Calculated properties

| crystal | space group | case | theory | result |
|---|---|---|---|---|
| zinc orthosilicate phase II | - | neutral V_{O}, oxygen-rich environment | HSE | ΔEf 5.3 eV |
| Cu2 Se3 Sn1 Te1 Zn1 | Cm, #8 | - | r2SCAN+rVV10 | magnetization M 0.0 μB/atom |